a-GaZnO (Ga:Zn = 1:2), Zn atom (bonded to 4 O; 3.52 Å from the defect) at interstitial H (charge +1; as a hydroxyl; nearest metals Ga at 2.5 Å, Zn at 2.5 Å, Zn at 2.8 Å, Ga at 3.0 Å and Zn at 3.3 Å) by r²SCAN (remark: not checked against measurements; a learned potential made the glass; includes a lasting rearrangement of the glass; without the cell's charged background, about 0.2 eV higher per unit of positive charge; with the core hole its sign may differ) => Zn 1s XPS binding energy shift (initial-state approximation) referenced to the mean of all Zn sites in the defect-free film 0.54 eV, initial-state ΔBE(Zn 1s) vs. the same atom without the defect -0.07 eV
Pca2_1 Hf0.5Zr0.5O2(001) ferroelectric capacitor with RuAl(110) top and bottom electrodes in short circuit, 8 cation planes thick, ordered alloy, CsCl-type RuAl strained to fit the film, abrupt single-domain model, polarization counted from cubic fluorite, with 1/2 O added and 1/2 H added for each outermost cation at its top interface by PBEsol on r2SCAN+rVV10 geometries (remark: not checked against measurements; such voltages were far off in lab checks, mostly with the wrong sign) => built-in bias V_bi (TE minus BE electron barrier, D = 0) 0.08 V
a-InGaZnO4 (cooling rate 3 K/ps), H on metal at an O vacancy holding one H (charge -1; with two electrons trapped on metals) by LAK on r2SCAN geometries (remark: such values missed their lab check, which had only other elements; a learned potential made the glass; some sites may ionize in a larger cell; some sites include a lasting rearrangement of the glass; most sites are probably less stable than at charge +1) => ²H NQCC magnitude abs(C_Q), averaged over the 7 sites where it is bonded to 1 In and 1 Zn 0.053 MHz, ²H NQCC magnitude abs(C_Q), averaged over the 3 sites where it is bonded to 1 In and 2 Zn 0.050 MHz, average of abs(C_Q) for hydrogen-2 over the 3 sites where it is bound to 2 Zn 0.060 MHz
cubic tungsten mononitride (Pm-3m), argon interstitial migration, at rest Ar takes a site of N and pushes that atom out by r²SCAN (remark: not checked against measurements; the lowest interstitial has a host atom off its site, which may take a high barrier to reach; in the undisturbed crystal it would dissolve less, bind to vacancies much more strongly and perhaps move faster; the small cell strains the interstitial, raising its energy; a lower path may have been missed; reaching this path from the most stable site may cost more) => migration barrier for 3D diffusion without ZPE correction 3.89 eV, ZPE-corrected migration barrier for 3D diffusion 3.89 eV
Si_Ru substitutional defect in amorphous Ru46W28N26, mean over sites by PBEsol on r2SCAN geometries (remark: not checked against measurements; a learned potential made the glass; only 2 sites gave a value; sites were chosen for an easy hop of the host's atom) => energy barrier for hopping into an adjacent Ru vacancy 0.53 eV
first transition state in the aqueous oxidation of the Ge-Si bond of Ge(OH)-Si at a corner of a ten-atom cage cut from silicon and capped with H, as on a (111) face, with Si elsewhere (a cluster model of SiGe) by H2O2, 3 further explicit waters, etchant at 1 mol/L, multistep oxidation; at this point: Si-O forms and 3 H transfers by B3LYP-D4/C-PCM => Ge–Si_LG distance (LG: leaving group) 2.406 Å, modulus of the imaginary frequency ω_i 594 cm^-1
bare amorphous Al2O3 substrate, B atom (in BCl2; bonded to 2 Cl, and to 2 O of the surface) of reacted BCl3 (split into BCl2 (on Al and O) and Cl (on Al)), coverage 0.90 per nm² by PBEsol ΔSCF on r2SCAN+rVV10 geometries (remark: its lab check passed, but had no case like this; one small patch, and a learned potential made the glass; other products may be lower) => B 1s core-level binding energy (CLBE, from the surface's pre-adsorption vacuum level, aligned to one measured peak) 199.23 eV
AlN(0001) with a 3:4 ratio of adsorbed F to top-layer Al, surface Al atom (bonded to 3 N, and to C of the adsorbate; 1.8 Å below the adsorbate-free surface's top heavy atom; one of 2 alike) beside intact adsorbed SiMe3Cl, coverage 1.00 per nm² by PBEsol ΔSCF on r2SCAN+rVV10 geometries (remark: its lab check passed, but had no case like this; the slab has an unscreened polarization field; the slab's own field lowers the top's lines by roughly 0.55 eV against the substrate's; at best metastable, as a reacted form is lower; a bond of the surface opens) => Al 2p3/2 relative binding energy (substrate line set to zero) 0.63 eV
orthorhombic disilicon dinitride oxide (Cmc21), complex formed by silicon-site aluminum and silicon-site aluminum, charge -1, spin 1/2, about C1 symmetry by r2SCAN on HSE06 geometries => total aluminum spin population -0.01 electrons, total nitrogen spin population 0.94 electrons, total oxygen spin population 0.07 electrons, total silicon spin population 0.01 electrons
bulk solid InF3 (R-3c), etch reaction InF3(s) + 3 Htfac(g) → In(tfac)3(g) + 3 HF(g) (tfac = trifluoroacetylacetonate) by RPBE//r2SCAN+rVV10 (remark: only r2SCAN+rVV10 has a lab check's verdict) => overall reaction energy per removed atom 1.30 eV
initially bare W(110), after adsorbing 1.2 Br per nm², reaction 1/2 Br2(g) → Br(surface), 0.85 nm² cell by r2SCAN+rVV10 (remark: this method missed its lab check) => avg. reaction energy, zero to current coverage -2.90 eV
MoBr4 adsorbed on the Cl-precovered (8.1 nm⁻²), Si-terminated (112) surface of tetragonal MoSi2, 1.24 nm² cell by optB88-vdW//rev-vdW-DF2 (remark: the same calculation in rev-vdW-DF2 missed its lab check on clean surfaces; the surface itself rearranges; the layer has a lower arrangement that the search missed; may include a further rebuilding of the surface) => adsorption energy, with more negative values meaning stronger binding -0.63 eV
rock-salt lead selenide (Fm-3m), lead-site ruthenium by HSE06 (remark: this method missed its lab check on levels) => ZPL (h⁺ capture at q = 0) 0.41 eV, lattice relaxation energy for hole capture by the 0 charge state 0.16 eV, free-to-bound emission peak (radiative hole capture, initial q = 0) 0.26 eV, emission FWHM at 300 K for hole capture in charge state 0 0.21 eV
c-indium oxide, complex formed by an oxygen monovacancy and indium-site gallium, in its lowest form at each charge by HSE06 (remark: not checked against measurements) => charge-state +2 relaxation volume, Fermi level pinned to the valence band edge -4.7 Å³, ΔV_rel (q = +2, E_F = E_C) 7.1 Å³, biaxial strain coefficient of the defect formation energy ((001) plane, tensile positive), lowest value over all orientations, charge state +2, Fermi energy at the valence-band edge 49 meV/%, upper bound over defect orientations of the formation energy change per unit tensile biaxial strain in the (001) plane, charge +2, Fermi level at VBM 53 meV/%, rate of change of the formation energy with uniaxial-stress tensile strain along [110], q = +2, Fermi energy at the valence band edge, lowest value over orientations -7 meV/%, max. dE_f/dε over orientations (uniaxial stress ∥ [110], tensile ε > 0, q = +2, E_F = E_VBM) 44 meV/%
InGaZnO4 (R3m) with Br on 1.56% of the O sites (7.7×10²⁰ cm⁻³), crystal with Ga and Zn in separate layers, periodic array of neutral dopants, site beside 1 Ga and 3 Zn, at the undoped r2SCAN lattice, no spin-orbit coupling by TASK on r2SCAN geometries (remark: not checked against measurements) => electron Fermi energy referenced to the conduction band edge 0.933 eV
amorphous oxide with a metal composition of In:Ga:Zn = 3:2:1, O atom (bonded to 3 In and 1 Ga; 3.57 Å from the defect) at an O vacancy (charge +2; the missing O was bonded to 1 In, 1 Ga and 1 Zn; nearest metals Ga at 2.1 Å, Zn at 2.1 Å, In at 2.2 Å, Ga at 3.1 Å and Ga at 3.3 Å) by HSE06 on r2SCAN geometries (remark: such values missed their lab check; a learned potential made the glass) => electric quadrupole coupling constant C_Q of the O-17 nucleus 2.56 MHz